PtAg2Au6 (C2/m) by r2SCAN -> permittivity at 633 nm (ε1) -11, permittivity at 633 nm (ε2) 10
HfPd2Zn (Pmmn) by r2SCAN -> permittivity at 633 nm (ε1) 4.8, permittivity at 633 nm (ε2) 18
La8SiTe4S3 (R-3m) by r2SCAN+rVV10 -> permittivity at 633 nm (ε1) 2.2, permittivity at 633 nm (ε2) 3.9
CaMgZnGa2 (I-4m2) by r2SCAN -> permittivity at 633 nm (ε1) 3.1, permittivity at 633 nm (ε2) 24
Ca2PdZn4Si3 (P-4m2) by r2SCAN -> permittivity at 633 nm (ε1) 9.4, permittivity at 633 nm (ε2) 17
NaPd3Si2 (Imm2) by r2SCAN -> permittivity at 633 nm (ε1) -4.4, permittivity at 633 nm (ε2) 17
CaLaPd5P2 (P4/mmm) by r2SCAN -> permittivity at 633 nm (ε1) -4.0, permittivity at 633 nm (ε2) 19
La2Pt4Al3Sn (P-4m2) by r2SCAN -> permittivity at 633 nm (ε1) -5.6, permittivity at 633 nm (ε2) 14
Ag7Au2 (P-62m) by r2SCAN -> permittivity at 633 nm (ε1) -18, permittivity at 633 nm (ε2) 2.6
EuIn2As2 (P6_3/mmc) by r2SCAN+rVV10 -> permittivity at 633 nm (ε1) 14, permittivity at 633 nm (ε2) 4.1
TiPdCu (I4mm) by r2SCAN -> permittivity at 633 nm (ε1) 8.5, permittivity at 633 nm (ε2) 16
LaVON (P4/nmm) by r2SCAN -> permittivity at 633 nm (ε1) 1.8, permittivity at 633 nm (ε2) 7.4
Ba2Zn3In4Ge (P-4m2) by r2SCAN -> permittivity at 633 nm (ε1) -4.1, permittivity at 633 nm (ε2) 19
La2Pd6Si (Immm) by r2SCAN -> permittivity at 633 nm (ε1) 1.2, permittivity at 633 nm (ε2) 16
ordered SrAg3In0.5Ga0.5 (C2/m) by r2SCAN -> permittivity at 633 nm (ε1) -10, permittivity at 633 nm (ε2) 12
HfZr2Ni2Pd2P4 (Pm) by r2SCAN -> permittivity at 633 nm (ε1) 6.8, permittivity at 633 nm (ε2) 22